[r²SCAN] a-GaZnO (Ga:Zn = 5:1), O atom (bonded to 3 Ga; 3.14 Å from the defect) at an O vacancy (charge 0; the missing O was bonded to 1 Ga and 2 Zn; nearest metals Ga at 1.5 Å, Zn at 1.6 Å, Zn at 2.5 Å, Ga at 3.2 Å and Ga at 3.5 Å) (remark: not checked against measurements; a learned potential made the glass; with the core hole its sign may differ): initial-state O 1s binding-energy shift (relative to its element's mean in the defect-free film) = -0.61 eV, initial-state O 1s binding-energy shift (relative to the same atom without the defect) = -0.19 eV
[r2SCAN+rVV10 with HSE06 band edges] In4AsP3 (#215), Pt_i, chemically ordered alloy, growth conditions giving the lowest formation energy, Δμ(Pt) = -1.37 eV with respect to elemental Pt (remark: a lower state may be missing; not checked against measurements): formation energy with Fermi level at valence band top (charge +2) = 2.43 eV, formation energy with Fermi level at valence band top (charge +1) = 2.41 eV, formation energy with Fermi level at valence band top (charge 0) = 2.76 eV, formation energy with Fermi level at valence band top (charge -1) = 4.90 eV, formation energy with Fermi level in mid gap = 2.76 eV
[PBEsol on r2SCAN geometries] nickel disilicide (#225), V_Ni⁰ (remark: not checked against measurements): formation energy (against bulk Ni) = 2.41 eV
[HSE06 ΔSCF on r2SCAN+rVV10 geometries] bare, unpassivated (110) In0.5Ga0.5As, surface Ga atom (bonded to 3 As, and to Cl of the adsorbate; 0.4 Å below the adsorbate-free surface's top heavy atom) beside reacted Si2Cl6 (split into Cl5Si2 (on As) and Cl (on Ga)), adsorbed at a surface density of 0.69 × 10¹⁴ per cm² (remark: its lab check passed, but had no case like this; the alloy is an ordered stand-in; its calibration, in a metal, may not carry over; other products may be lower): core-level Ga 2p3/2 binding energy (from the vacuum level of the adsorbate-free surface, calibrated to one measured line) = 1121.95 eV
[HSE06 ΔSCF on r2SCAN+rVV10 geometries] hydroxyl-covered wurtzite-type ZnO(0001) bearing 5.6 bridge-bonded OH groups per square nanometer, N atom (in C6H16NSi; bonded to 2 C and Si) of reacted SiH3(NiPr2) (split into C6H16NSi (on O) and H (on Zn)), adsorbed at a surface density of 0.92 × 10¹⁴ per cm² (remark: not checked against measurements; the slab has an unscreened polarization field; other products may be lower): core-level N 1s binding-energy shift (relative to N bonded to 2 C and Si in gaseous SiH3(NiPr2)) = -2.05 eV
[r2SCAN+rVV10//rev-vdW-DF2] the reaction NH3* + F* → NH2* + HF* on Rh(111) precovered with 11.9 F per nm², 1.01 nm² cell (remark: the same calculation in rev-vdW-DF2 missed its lab check on clean surfaces' barriers; the barrier may be too high, as the path starts above the reactants' lowest state; the saddle has no imaginary mode on a rigid slab; the slab's lower magnetic state isn't used; it binds differently on the clean surface): energy of the transition state less that on the clean surface, both relative to the gas = 0.93 eV
[RPBE ΔSCF on r2SCAN+rVV10 geometries] bare Pd(111), surface Pd atom (bonded to 9 Pd, and to 2 C of the adsorbate; 0.2 Å above the adsorbate-free surface's top heavy atom) beside intact adsorbed hexafluoroacetylacetone (enol), coverage 0.95 per nm² (remark: its lab check passed, but had no case like this): core-level Pd 3d5/2 binding energy (from the Fermi level, calibrated to one measured line) = 335.84 eV, core-level Pd 3d5/2 binding-energy shift (relative to the substrate's own line) = 0.76 eV
[r2SCAN+rVV10] O vacancy near the interface between amorphous SiO2 and monolayer MoS2, SiO2 on top, distance to interface 1 = 4.1 Å, in a-SiO2, Si coordination number 2 (remark: one site in one model; includes a wider rearrangement of the stack; the same calculation in HSE06 missed its lab check): effective correlation energy U (charge +1) = -2.61 eV
[r2SCAN with semicore states] a-InGaZnO (In:Ga:Zn = 3:2:1), 24 Ga atoms, defect-free, melt-quenched sample 7 (remark: such values missed their lab check; a learned potential made the glass): mean size of the quadrupole coupling C_Q of ⁷¹Ga (over all) = 17.5 MHz, mean size of the quadrupole coupling C_Q of ⁷¹Ga (over the 14 bonded to 4 O) = 18.1 MHz, mean size of the quadrupole coupling C_Q of ⁷¹Ga (over the 10 bonded to 5 O) = 16.6 MHz
[RPBE on r2SCAN geometries] Ta2AlC (P63/mmc), Ag migration by the vacancy mechanism, on Al's site, paired with a vacancy of Al (remark: the same calculation in r2SCAN missed its lab check; diffusion in real samples may be far faster): activation energy of diffusion with equilibrium vacancies (against bulk Al) = 3.45 eV
[HSE06-D3(BJ)//r2SCAN+rVV10] H/Si(111) at a coverage of one H on every top-layer Si atom, etch step (*Si)3SiCl + HF(g) → (*Si)2SiClF + *SiH (HF breaking the Si-Si back bond), in-plane cell area of 1.15 nm² (remark: r2SCAN+rVV10 missed its lab check on barriers; other bonds change too): activation barrier (from the adsorbed state) = 2.24 eV, transition-state energy (relative to the separated reactants) = 2.02 eV, reverse barrier = 2.08 eV
[r2SCAN+rVV10] partially F-terminated AlN(0001) (three F to every four top Al atoms), surface Al atom (bonded to 3 N, and to C of the adsorbate; 1.8 Å below the adsorbate-free surface's top heavy atom; one of 2 alike) beside intact adsorbed SiMe3Cl, adsorbed at a surface density of 1.00 × 10¹⁴ per cm² (remark: the slab has an unscreened polarization field; at best metastable, as a reacted form is lower; a bond of the surface opens): shortest bond length Al-N = 1.84 Å, longest bond length Al-N = 1.89 Å, bond length Al-C (to the adsorbate) = 2.35 Å
[r2SCAN with a full core hole] a-InZnO (In:Zn = 1:5), O atom (neighbours Zn at 1.92 Å (which has 4 O), Zn at 1.99 Å (5 O), Zn at 2.09 Å (5 O), Zn at 2.12 Å (5 O)), pristine structure from quench run 1, 1 eV line broadening, absolute energy scale set by the measured peak of ZnO (remark: not checked against measurements; a learned potential made the glass): peak cross-section of the O K-edge absorption (1st of 2 peaks) = 1.21 Mb, peak cross-section of the O K-edge absorption (2nd of 2 peaks) = 0.39 Mb
[harmonic transition-state theory on RPBE//rev-vdW-DF2] elementary step H2O2_ad → 2 OH_ad on Ir(111) with an O precoverage of 9.7 × 10¹⁴ atoms/cm², A = 1.03 nm² (remark: a structure isn't fully relaxed; the layer rearranges into a higher form than its reference, and a lower one may exist; the search may have missed a lower arrangement of the layer; any barrier to entering the layer is left out): log10 of the reaction probability per collision from the gas (300 °C, if the layer doesn't block it) = -8.7
[r²SCAN] tungsten disilicide (#139), H_i, at 1 bar H2, assuming no compound formation (remark: not checked against measurements): log10 of the solubility in H atoms per host atom (100 °C) = -23.6, log10 of the solubility in H atoms per host atom (400 °C) = -14.6, log10 of the solubility in H atoms per host atom (800 °C) = -10.4
[r2SCAN + one-dimensional multiphonon theory with HSE06 coupling] ferroelectric orthorhombic hafnium oxide, C_O, oxygen site having 4 hafnium neighbours, mean distance 2.18 Å, excess of spin-up over spin-down worth 0 μB at charge +6 and 1 μB at charge +5, charge +5 relaxed to a metastable form (remark: it has rearranged away from the named sites; one charge is never the lowest (negative U); an unsure charge correction; a lower structure may be missing; from an extrapolated curve; other routes probably dominate; such values missed their lab check badly, and real capture can be far faster): direct multiphonon capture cross-section at 300 K (electron capture at charge +6) = 1.9e-14 cm²